First-principles data

Compound & Space group & System & Theory & Remark & N↑ − N↓ in the atom's Voronoi cell [electrons] \\
\hline
Si-I & - & vacancy neighboring S on a lattice site, charge -1, spin 1/2, about Cs symmetry, nucleus: Si with 4 Si at 2.36 Å, 4.09 Å from the atom with the most spin, mean of 2 alike & PBEsol on HSE06 geometries & not a gapped ground state in this method; sensitive to the k-mesh & 0.010 \\
4H-SiC & - & O at an interstitial site neighboring F substituting for C, 4H polytype, charge 0, spin 1/2, on the quasi-cubic site of C, about Cs symmetry, nucleus: Si with 4 C at 1.87 to 1.90 Å, 3.06 Å from the atom with the most spin & DD-PBE0 on HSE06 geometries & probably depends on the cell's size & 0.026 \\
monoclinic HfO2 & P21/c & Cu on Hf's site, charge -1, spin 1, about C1 symmetry, nucleus: Hf with 7 O at 2.04 to 2.24 Å, 3.08 Å from the atom with the most spin & DD-PBE0 on HSE06 geometries & the ground state is unsure & -0.004 \\
alpha-quartz SiO$_{2}$ & P3$_{2}$21, trigonal & Cr substituting for Si, charge -1, spin 3/2, about C2 symmetry, nucleus: Si with 4 O at 1.57 to 1.63 Å, 3.2 Å from the atom with the most spin, mean of 2 alike & r²SCAN on HSE06 geometries & - & 0.010 \\